Computed values

Q: What does LAK ΔSCF on r2SCAN geometries give for a Ga atom (with a share of the trapped electrons; neighbours O at 1.87, 1.91 and 1.96 Å; nearest metal Zn at 2.61 Å; 1.46 Å from the defect) at an O vacancy (charge 0; the missing O was bonded to 1 In, 1 Ga and 1 Zn; nearest metals Ga at 1.5 Å, Zn at 1.7 Å, In at 2.1 Å, Ga at 2.8 Å and Ga at 3.3 Å) in low-density a-InGaZnO4 model with ρ = 5.53 g·cm⁻³ (remark: not checked against measurements; a learned potential made the glass)?
A: The XPS chemical shift ΔEb of the Ga 2p level relative to its mean in the defect-free film is -0.05 eV.